DFT results

| formula | space group | system | method | result |
|---|---|---|---|---|
| Cd₃Ga₂HfO₈ | Cm, no. 8 | neutral oxygen-site vacancy (site 2 of 8), 28-atom cell | r2SCAN meta-GGA | theoretical maximum gap around the Fermi energy 0.516 eV; theoretical energy gap between occupied and unoccupied states 0.416 eV |
| Ca₆GeO₈ | Fm3̄m, no. 225 | neutral germanium-on-calcium antisite, 30-atom cell | HISS | theoretical maximum gap around the Fermi energy 3.311 eV; theoretical energy gap between occupied and unoccupied states 3.311 eV |
| Pb4S2SeTe | Pm | - | HSE06 hybrid DFT | theoretical maximum gap around the Fermi energy 0.666 eV; theoretical energy gap between occupied and unoccupied states 0.666 eV |
| Ag2HfCl6 | - | Zn substituting for Ag in a sheet, 1 in 8 | HISS | theoretical maximum gap around the Fermi energy 3.893 eV; total spin moment m_s of the cell 1 Bohr magnetons; largest atomic spin magnetic moment 0.157 Bohr magnetons |
| SrMg₂I₆ | - | bromine on the iodine site (next to 2 Mg and 1 Sr) in a sheet, 1 in 18 | HSE12s | theoretical maximum gap around the Fermi energy 4.574 eV; theoretical energy gap between occupied and unoccupied states 4.574 eV |
| ordered Ga₀.₈₇₅Al₀.₁₂₅Se₀.₈₇₅S₀.₁₂₅ | P3m1, no. 156 | - | HSE06+D3(BJ) | theoretical maximum gap around the Fermi energy 1.715 eV; theoretical energy gap between occupied and unoccupied states 1.715 eV |
| Ga₄Al₃As₇ | Imm2, no. 44 | phosphorus on the arsenic site (site 4 of 7), 1 in 14 | DFT-LDA | theoretical maximum gap around the Fermi energy 0.922 eV; theoretical energy gap between occupied and unoccupied states 0.922 eV |
| Be₂CuGaTe₄ | I4̄2m, no. 121 | - | HSE06 hybrid DFT | theoretical maximum gap around the Fermi energy 1.657 eV; theoretical energy gap between occupied and unoccupied states 1.657 eV |